Calculated properties

DD-PBE0 on HSE06 geometries gives a pair made of Si-site Ga and Si-site Mg in 4H-silicon carbide in No. 186 (4H polytype, charge 0, spin 3/2, on the hexagonal site of Si and the quasi-cubic site of Si, about Cs symmetry, nucleus: C with 2 Si at 1.82 Å, 1 Ga at 1.99 Å and 1 Mg at 2.08 Å, with the most spin) an isotropic ¹³C hyperfine coupling a of 12.0 MHz, an axial ¹³C hyperfine coupling b (A∥ = a + 2b) of 15.2 MHz and a net spin on the atom (in its Voronoi cell) of 0.524 electrons.